compound & space group & case & method & remark & surface formation energy [J/m2] \\
\hline
Ca5In2Sb6 & Pbam & (120) surface & r2SCAN+rVV10 & - & 0.80 \\
(11-2) LaNi$_{3}$PdGa surface & P2/m & without spin polarization & r²SCAN & - & 1.58 \\
(110) LaBiSe surface & P4/nmm & - & r²SCAN & - & 0.56 \\
(210) Ti$_{2}$TcOs surface & Fm-3m & - & r2SCAN+rVV10 & - & 3.49 \\
(103) Sc$_{3}$Ir$_{4}$Zn surface & P4/mmm & - & r²SCAN & - & 2.17 \\
(103) LaPd$_{2}$Sb$_{2}$ surface & P4/nmm & - & r²SCAN & - & 0.83 \\
(001) Bi$_{5}$Ru$_{2}$O$_{12}$ surface & C2/m & - & r²SCAN & may be polar & 0.42 \\
Zn8Ta15WN32 & Cm & (001) surface & r²SCAN & - & 1.45 \\